Simulation summary

r2SCAN+rVV10 predicts that monoclinic Sr3GaSb (No. 12) has a nearest neighbours (Ga–Ga) of 2.80 Å, a nearest neighbours (Sr–Ga) of 3.13 Å and a nearest neighbours (Sr–Sb) of 3.31 Å.